Calculated properties

LAK on r²SCAN geometries gives an O atom (bonded to 1 Ga and 3 Zn; 3.28 Å from the defect) at an O vacancy (charge +2; the missing O was bonded to 1 Ga and 3 Zn; nearest metals Ga at 2.1 Å, Zn at 2.2 Å, Zn at 2.3 Å, Zn at 2.4 Å and Zn at 3.7 Å) in amorphous Ga-Zn-O with Ga:Zn = 1:1 (remark: such values missed their lab check; a learned potential made the glass; the sign means little, as η is near 1) an oxygen-17 quadrupolar coupling C_Q of 1.25 MHz.
DFT-r2SCAN gives an O atom (bonded to 3 In and 1 Ga; to 3 In without the defect; 2.24 Å from the defect) at an O vacancy holding two H (charge +2; as one H on metal and a hydroxyl; the missing O was bonded to 1 In, 1 Ga and 1 Zn; nearest metals Zn at 1.9 Å, Ga at 1.9 Å, In at 2.3 Å, Ga at 3.3 Å and In at 3.7 Å) in amorphous mixed oxide of indium, gallium and zinc in the atomic proportions 3:2:1 (remark: such values missed their lab check; a learned potential made the glass) an oxygen-17 quadrupolar coupling C_Q of -1.83 MHz and an EFG asymmetry parameter η of 0.38.
DFT-r2SCAN gives an O atom (bonded to 2 In and 1 Ga; 3.23 Å from the defect) at an O vacancy (charge 0; the missing O was bonded to 2 In and 1 Ga; nearest metals In at 1.8 Å, Ga at 1.8 Å, In at 2.5 Å, Ga at 3.6 Å and Ga at 3.6 Å) in amorphous In-Ga-O with In:Ga = 1:2 (remark: such values missed their lab check; a learned potential made the glass) an oxygen-17 quadrupolar coupling C_Q of 5.81 MHz and an EFG asymmetry parameter η of 0.48.
LAK on r²SCAN geometries gives an O atom (bonded to 1 In and 2 Ga; 3.07 Å from the defect) at interstitial H (charge +1; as a hydroxyl; nearest metals Ga at 2.5 Å, In at 2.7 Å, In at 2.9 Å, Zn at 3.1 Å and Ga at 3.1 Å) in amorphous mixed oxide of indium, gallium and zinc in the atomic proportions 2:3:1 (remark: such values missed their lab check; a learned potential made the glass) an oxygen-17 quadrupolar coupling C_Q of 5.75 MHz.
HSE06 on r²SCAN geometries gives an O atom (bonded to 1 In and 3 Zn; 2.80 Å from the defect) at an O vacancy holding one H (charge -1; as H on metal; the missing O was bonded to 3 In and 1 Zn; nearest metals In at 1.7 Å, Zn at 1.7 Å, In at 2.1 Å, In at 2.5 Å and Ga at 3.6 Å) in InGaZnO4 with an amorphous structure (remark: such values missed their lab check; a learned potential made the glass; it may ionize in a larger cell; metals trap two of the electrons, and in HSE06 such forms are almost never as stable as charge +1) an oxygen-17 quadrupolar coupling C_Q of 3.30 MHz.
LAK on r²SCAN geometries predicts that an O atom (bonded to 3 Ga; 2.81 Å from the defect) at interstitial H (charge -1; as H on metal; nearest metals Ga at 1.6 Å, Ga at 2.3 Å, Ga at 2.8 Å, Ga at 2.9 Å and Zn at 3.0 Å) in amorphous Ga-Zn oxide (Ga:Zn = 5:1) (remark: such values missed their lab check; a learned potential made the glass; usually not the lowest form at this charge) has an oxygen-17 quadrupolar coupling C_Q of 5.43 MHz.
DFT-r2SCAN predicts that an O atom (bonded to 4 In at 2.20 to 2.33 Å) in amorphous In-Zn-O with In:Zn = 2:1 (defect-free, melt-quenched sample 6) (remark: such values missed their lab check; a learned potential made the glass) has an oxygen-17 quadrupolar coupling C_Q of 1.74 MHz and an EFG asymmetry parameter η of 0.34.
HSE06 on r²SCAN geometries gives an O atom (bonded to 4 Zn; 3.15 Å from the defect) at an O vacancy (charge 0; the missing O was bonded to 4 Zn; nearest metals Zn at 1.7 Å, Zn at 1.8 Å, Zn at 1.9 Å, Zn at 2.1 Å and Zn at 3.2 Å) in amorphous In-Zn-O with In:Zn = 1:5 (remark: such values missed their lab check; a learned potential made the glass; it may ionize in a larger cell) an oxygen-17 quadrupolar coupling C_Q of -3.07 MHz.
DFT-r2SCAN gives an O atom (bonded to 1 In, 1 Ga and 1 Zn at 1.82 to 2.06 Å) in amorphous In-Ga-Zn oxide (In:Ga:Zn = 1:1:2) (defect-free, quenched sample 7) (remark: such values missed their lab check; a learned potential made the glass) an oxygen-17 quadrupolar coupling C_Q of 5.00 MHz and an EFG asymmetry parameter η of 0.44.
LAK on r²SCAN geometries gives an O atom (bonded to 1 In, 1 Ga and 2 Zn; 2.63 Å from the defect) at an O vacancy (charge 0; the missing O was bonded to 2 In and 1 Ga; nearest metals Zn at 1.5 Å, Ga at 1.8 Å, In at 2.2 Å, In at 2.4 Å and In at 3.7 Å) in amorphous mixed oxide of indium, gallium and zinc in the atomic proportions 1:2:1 (remark: such values missed their lab check; a learned potential made the glass) an oxygen-17 quadrupolar coupling C_Q of -4.68 MHz.
LAK on r²SCAN geometries predicts that an O atom (bonded to 3 Ga; 3.74 Å from the defect) at interstitial H (charge +1; as a hydroxyl; nearest metals Ga at 2.4 Å, Ga at 2.4 Å, Ga at 2.8 Å, Zn at 3.0 Å and Ga at 3.1 Å) in amorphous mixed oxide of indium, gallium and zinc in the atomic proportions 1:4:1 (remark: such values missed their lab check; a learned potential made the glass) has an oxygen-17 quadrupolar coupling C_Q of 4.97 MHz.
LAK on r²SCAN geometries gives an O atom (bonded to 4 In; 2.43 Å from the defect) at an O vacancy (charge +2; the missing O was bonded to 4 In; nearest metals In at 2.0 Å, In at 2.5 Å, In at 2.9 Å, In at 3.0 Å and Zn at 3.2 Å) in amorphous In-Zn oxide (In:Zn = 5:1) (remark: such values missed their lab check; a learned potential made the glass; includes a lasting rearrangement of the glass) an oxygen-17 quadrupolar coupling C_Q of -2.94 MHz.